Computed values

When Mg3N2 [P-3m1, no. 164] ((11-20)-plane biaxial strain: +1.5%) is calculated with HSE06, the cell volume per atom is 11.6 Å³ per atom.
We ran PBEsol on MnAgCuAl [F-43m, no. 216] ((001)-plane biaxial strain: +1%) and found that its cell volume per atom is 14.1 Å³ per atom.